DFT results

Q: What does DD-r²SCANH give for orthorhombic Sn2CN2O in No. 56?
A: The calculated widest band gap in the vicinity of the Fermi level is 2.502 eV and the calculated E_LUMO − E_HOMO is 2.502 eV.

Q: What does r²SCAN give for a neutral vacancy on the sulfur sublattice (V_S) (site 5 of 5) in rhombohedral Mg2Pb2SnS5 in No. 160 (supercell size: 30 atoms)?
A: The calculated widest band gap in the vicinity of the Fermi level is 0.572 eV and the calculated E_LUMO − E_HOMO is 0.572 eV.

Task: estimate the DD-r²SCANH result for a neutral vacancy on the yttrium sublattice (V_Y) (site 1 of 3) in orthorhombic Y4S3O4 in No. 38 (supercell size: 33 atoms) (remark: doubtful: the moment doesn't fit the electron count, so bands are partly filled on this k-mesh).
Answer: calculated widest band gap in the vicinity of the Fermi level 1.693 eV, calculated E_LUMO − E_HOMO 0.000 eV, total spin magnetic moment of the cell 2.25 Bohr magnetons and largest local spin magnetic moment μ_spin 0.586 Bohr magnetons

Q: What does r²SCANh+SOC give for monoclinic In4GaPAs4 in No. 8?
A: The calculated widest band gap in the vicinity of the Fermi level is 0.774 eV and the calculated E_LUMO − E_HOMO is 0.774 eV.

Task: estimate the TASK result for Ge3Zr2TiO9 in P3.
Answer: calculated widest band gap in the vicinity of the Fermi level 3.181 eV and calculated E_LUMO − E_HOMO 3.181 eV

Q: What does vdW-DF give for a neutral vacancy on the oxygen sublattice (V_O) (6-fold site) in monoclinic La4N2O3 in No. 12 (supercell size: 45 atoms)?
A: The calculated widest band gap in the vicinity of the Fermi level is 1.566 eV and the calculated E_LUMO − E_HOMO is 0.122 eV.

Q: What does HSE06 give for a neutral arsenic-on-antimony antisite defect (As_Sb) in tetragonal Al4P2AsSb in No. 82 (supercell size: 40 atoms)?
A: The calculated widest band gap in the vicinity of the Fermi level is 1.909 eV and the calculated E_LUMO − E_HOMO is 1.909 eV.

Q: What does HSE06 give for an oxygen substitutional on fluorine (O_F) in trigonal RbAgPtF6 in No. 149 (x_O = 5.56%) (remark: doubtful)?
A: The calculated widest band gap in the vicinity of the Fermi level is 2.218 eV.

Task: estimate the HSE06 result for a carbon substitutional on nitrogen (C_N) (next to 6 Sc) in cubic ordered Sc0.75In0.25N in No. 221 (x_C = 3.12%) (remark: doubtful: the k-mesh, or the interpolation on it, may be too coarse).
Answer: calculated widest band gap in the vicinity of the Fermi level 0.734 eV, total spin magnetic moment of the cell 1 Bohr magnetons and largest local spin magnetic moment μ_spin 0.225 Bohr magnetons

Task: estimate the HISS result for a neutral S vacancy (next to 3 Cr and 1 In) in AuInCr4S8 in F-43m (28-atom cell).
Answer: calculated widest band gap in the vicinity of the Fermi level 1.466 eV, calculated E_LUMO − E_HOMO 1.466 eV, total spin magnetic moment of the cell 24 Bohr magnetons and largest local spin magnetic moment μ_spin 3.104 Bohr magnetons

Task: estimate the PBEsol result for substitutional potassium on the rubidium site in HRbS in R3m (1 in every 12 substituted).
Answer: calculated widest band gap in the vicinity of the Fermi level 3.033 eV and calculated E_LUMO − E_HOMO 3.033 eV

Task: estimate the HSE06 result for a niobium substitutional on antimony (Nb_Sb) in rhombohedral Sb2Se2Te in No. 166 (1 out of 14) (remark: doubtful).
Answer: calculated widest band gap in the vicinity of the Fermi level 0.608 eV